Computed values

r2SCAN run on CrScF₆ (Fm3̄m) (remark: the magnetic order is undecided) finished: maximum local moment m_max = 2.39 μ_B, μ_0M_s = 0.29 T
r2SCAN run on Cu₂UAs₂ (P3̄m1) finished: maximum local moment m_max = 2.12 μ_B, μ_0M_s = 0.00 T, absolute DOS spin polarization at E_F = 0.00 %, energy by which FM order is favored over the best competing order = -17.9 meV per magnetic atom
r2SCAN+U run on GaNi₂LiO₄ (Cmmm) finished: maximum local moment m_max = 1.66 μ_B, μ_0M_s = 0.00 T, energy by which FM order is favored over the best competing order = -119 meV per magnetic atom
r2SCAN run on InPdTi₆ (Pm3̄) finished: maximum local moment m_max = 0.37 μ_B, μ_0M_s = 0.00 T, absolute DOS spin polarization at E_F = 0.00 %, energy by which FM order is favored over the best competing order = -6 meV per magnetic atom